Task: estimate the r²SCAN result for Sn6CSe2 in #12.
Answer: cell volume per atom 25.1 Å3/atom

Task: estimate the HSE06+D3 result for S in C2/c (+1.5% biaxial strain in the (100) plane).
Answer: calculated E_gap 3.23 eV
Experiment gives unstrained S (native sulfur, Fddd) a band gap of 2.6 eV (approximate).

Q: What does r²SCAN give for CdAu6 in #148 (at 5 GPa)?
A: The DOS within ~0.2 eV of EF is 0.279 states/eV per atom.

Task: estimate the GGA-PBEsol result for HfWNb2O8 in #65.
Answer: bulk modulus B0 252 GPa

Task: estimate the HSE result for Fe2Sb3 in R-3c (-0.75% biaxial strain in the (0001) plane) (remark: doubtful).
Answer: strain energy per atom 1.124 meV/atom and average in-plane stress (tensile positive) -0.942 GPa

Q: What does r²SCAN give for Ni3CoFe in #160?
A: The DOS within ~0.2 eV of EF is 0.889 states/eV per atom, the spin polarization near the Fermi level is -69.73 % and the maximum spin magnetic moment on a single atom is 2.843 μB.

Q: What does PET-OMat-S (machine-learned potential) give for KGeBi in #186?
A: The wavenumber of the lowest-lying optical phonon at the Brillouin zone centre (negative if imaginary) is 27.34 1/cm.

Task: estimate the r²SCAN result for BaTaP2 in R-3m.
Answer: elastic constant C13 64.36 GPa, elastic constant C33 178.5 GPa, elastic constant C44 78.34 GPa, Voigt-Reuss-Hill Poisson ratio ν_VRH 0.248, longitudinal wave speed cL in a polycrystal 4.812 km/s and transverse wave speed cT in a polycrystalline solid 2.785 km/s

Task: estimate the GGA-PBEsol result for Ni4Sr2Si3 in #119 (on the lattice of Sr2Pt4Si3) (remark: doubtful).
Answer: DOS within ~0.2 eV of EF 0.804 states/eV per atom

Q: What does HSE06+D3 give for C2H9N4O4P in #9 (at 1 GPa)?
A: The calculated smallest valence-to-conduction band gap at the same k-point is 6.552 eV.

Task: estimate the DD-r2SCANH result for Zn2MgCa3N2P2 in #6.
Answer: calculated E_gap 1.66 eV

Q: What does GGA-PBEsol give for Sc4InN5 in #87 (+0.75% biaxial strain in the (001) plane)?
A: The hole eff. mass (directional harmonic avg.) is 0.432 m₀, the strain energy per atom is 1.496 meV/atom and the average in-plane stress (tensile positive) is 2.965 GPa.